First-principles data

Task: estimate the optB86b-vdW result for Au1 Br3 Cs2 Rb2 (Cmmm) (remark: doubtful: it includes the strain energy of another functional's geometry).
Answer: energy of mixing from Cs4AuBr3 and Rb4AuBr3 in the Cmmm structure 8.917 meV/atom